DFT results

Task: estimate the r²SCAN result for ZrTiS₄ (Imma).
Answer: highest phonon frequency at q = 0 for the cell used in the calculation 356.7 cm^-1

Q: What does HSE06 give for YFe2SiP (I4mm)?
A: The mean atomic volume is 13.9 Å³ per atom.

Task: estimate the r2SCAN+rVV10 result for Ir₂CuZn (P4mm) (remark: without LO-TO splitting).
Answer: ω_max(Γ) 232 cm^-1

Q: What does r²SCAN give for InTeS (Cmcm) (at 3 GPa)?
A: The mean atomic volume is 25.2 Å³ per atom.